First-principles data

[r²SCAN+rVV10] otherwise clean Si(001)-2×1, band of the bend of SiH bonded to three Si (2 modes per cell) at the reacting site after the step SiH2* → SiH* + H* (bridging neighbouring atoms of two dimers in one row (Si and Ge)), 2.4 nm² cell (remark: the product may have lower forms): harmonic vibrational frequency of the band's lowest mode = 611 cm⁻¹, upper end of the band's harmonic frequency range = 621 cm⁻¹